Calculated properties

| Formula | Symmetry | Case | Functional | Result |
|---|---|---|---|---|
| BaCaTi₂N₄ | P4mm | - | r2SCAN | formation energy -1.53 eV/atom |
| Ag₂P₂O₇ | C2/c | 600 K | r2SCAN | median free path (heat carriers) 5.6 nm; median speed (heat carriers) 2.1 km/s; median lifetime (heat carriers) 3.1 ps |
| NaCl-type CsF | - | free carriers (electrons) | HSE06 + spin-orbit coupling | Seebeck coefficient at 900 K (doping 1e+18 per cm³) -569 μV/K; Seebeck coefficient at 900 K (doping 1e+19 per cm³) -375 μV/K; Seebeck coefficient at 900 K (doping 1e+20 per cm³) -210 μV/K; Seebeck coefficient at 900 K (doping 1e+21 per cm³) -109 μV/K |
| Bi₂MgS₄ | C2/m | holes | r²SCAN + spin-orbit coupling | Seebeck coefficient at 600 K (doping 1e+18 per cm³) 673 μV/K; Seebeck coefficient at 600 K (doping 1e+19 per cm³) 475 μV/K; Seebeck coefficient at 600 K (doping 1e+20 per cm³) 280 μV/K; Seebeck coefficient at 600 K (doping 1e+21 per cm³) 110 μV/K |